YAl<sub>2</sub>GaN<sub>4</sub> in Cmmm, orthorhombic / HSE06 / formation energy -0.93 eV atom⁻¹
MgSiO<sub>3</sub> post-perovskite in Cmcm, orthorhombic, pressurized to 1.5 GPa / LC-ωPBE / calculated bandgap 13.27 eV [measured: MgSiO3 (enstatite, Pbca) at ambient pressure: band gap 8.8 eV (300 K, normal-incidence specular reflectance)]